First-principles data

Ce2MnSe4 (space group #4) | r2SCAN meta-GGA | energy of the lowest non-altermagnetic order relative to the lowest altermagnetic order 0.0 meV per magnetic atom
Mo2N3 (space group #189) | r2SCAN meta-GGA | net magnetic moment μ 0.0 μB per atom
ZnMo2O5 (space group #71) | r2SCAN meta-GGA | theoretical E_gap 0.0 eV
ordered SnSe0.125S0.875 (space group #146) | HSE06 hybrid DFT | theoretical E_gap 1.5 eV
Mn3Ge7 (space group #229) | r2SCAN meta-GGA | E_form 0.2 eV/atom
TiAsPSe6 (space group #146) | r2SCAN meta-GGA | incompressibility 13 GPa
ferric fluoride (FeF3) (space group #136) | r2SCAN+U | shear modulus μ 21 GPa | elastic modulus (E) 54 GPa
Sc3Co4Pd2In3 (space group #139) | r2SCAN meta-GGA | crystal density 8.01 g/cm^3 | formation energy ΔE_cp relative to the most competing phases 48 meV per atom | E_coh per atom 4.33 eV/atom | electronic density of states at the Fermi level N(E_F) 0.37 per eV per atom
Na3LaBi2Se6 (space group C2/m), light: 520, lifetime: 1, gap: HSE06, bands: semilocal | AMSET (on r2SCAN's bands) | electron mobility μ_n in the solar cell 4.8 cm² V⁻¹ s⁻¹ | hole mobility in the cell 13.1 cm² V⁻¹ s⁻¹
IrCuZn3(311) surface (space group #65) | r2SCAN meta-GGA | surface energy 1.3 J m-2
NaCdBi (space group Pnma) | r2SCAN meta-GGA | average volume per atom 29 Å³ per atom
nickel cobalt oxide (NiCo2O4) (space group #74) | r2SCAN+U | average volume per atom 10 Å³ per atom
KAlBi (space group #12) | PET-MAD, harmonic, on a structure that the potential relaxed and DFT didn't | MLIP-predicted lowest ω_opt(Γ) (< 0 if imaginary) 57 1/cm | ω_max(Γ) (MLIP, no LO-TO splitting) 321 1/cm | minimum phonon frequency over cell-doubling q-points with a machine-learned interatomic potential (negative values denote imaginary frequencies) 15 1/cm | most negative phonon frequency (MLIP, 0 if no imaginary modes) 0 1/cm | highest phonon frequency from a machine-learned interatomic potential 326 1/cm | mean phonon frequency ⟨ω⟩ (MLIP) 133 1/cm
hexagonal Ge2Sb2Te5 (space group P-3m1) | rev-vdW-DF2 | E_form -0.1 eV/atom; vs expt.: formation enthalpy -96.16 kJ/mol (layered tetradymite-like, 298 K, silver-saturated, extrapolated from 455-505 K, EMF of galvanic cells)
YSi2N3 (space group #14) | r2SCAN meta-GGA | net magnetic moment μ 0.0 μB per atom
Li2BeTiO4 (space group #82) | r2SCAN meta-GGA | net magnetic moment μ 0.0 μB per atom
Co3P4 (space group #12) | r2SCAN+rVV10 | net magnetic moment μ 0.0 μB per atom
HfMo2O5 (space group Cc) | r2SCAN meta-GGA | E_form -2.5 eV/atom
Ba2CrNb4O9 (space group #47) | r2SCAN meta-GGA | crystal density 6.75 g/cm^3 | formation energy ΔE_cp relative to the most competing phases 23 meV per atom | E_coh per atom 6.44 eV/atom | electronic density of states at the Fermi level N(E_F) 0.17 per eV per atom
LiMnAl2 (space group #225), double counting: fixed, bands: pbesol, kelvin: 600 | PBEsol+DMFT at 600 K with a fixed double counting, paramagnetic | DMFT spectral gap in the paramagnetic state 0.0 eV | long-time local moment from DMFT 2.57 μ_B | largest DMFT instantaneous local moment m_inst along the spin quantisation axis 2.93 μ_B
Co2NiB2 (space group C2/m) | r2SCAN meta-GGA | E_form -0.2 eV/atom
Mn2WO5 (space group P-1) | r2SCAN+U | maximum local magnetic moment 4.11 μ_B | μ_0M_s 0.00 T | FM stabilisation energy against the most favourable competing order -5 meV per magnetic atom
VGa (space group P4/mmm), double counting: fixed, bands: r2scan, kelvin: 600 | r2SCAN+DMFT at 600 K with a fixed double counting, paramagnetic | DMFT spectral gap in the paramagnetic state 0.0 eV | DMFT quasiparticle mass enhancement m*/m_b 1.31 | coefficient of the T-linear electronic heat capacity per formula unit in DMFT 4.3 mJ/(mol K²) | largest screened local moment along one axis from paramagnetic DMFT 0.21 μ_B | largest DMFT instantaneous local moment m_inst along the spin quantisation axis 1.77 μ_B; vs expt.: VGa (phase not stated): band gap 0 eV (a metal, no gap)
ordered Sc0.2In0.8N (space group #58) | r2SCAN meta-GGA | average volume per atom 15 Å³ per atom